Computed values

Within DFT (PBEsol), molybdenum cluster (n = 2) on a bare RuAl(110) substrate (most stable cluster geometry obtained, surface reaction not included) (remark: the same calculation in r2SCAN+rVV10 missed its lab check) is found to have a binding energy per atom relative to isolated adatoms (positive = bound) of -0.03 eV, a binding energy of one atom to the rest of the adsorbed cluster, relative to an isolated adatom (positive if bound) of -0.05 eV, a ΔE per atom relative to bulk metal of 1.46 eV and an Eb/n relative to isolated gas-phase atoms (positive = bound) of 5.66 eV.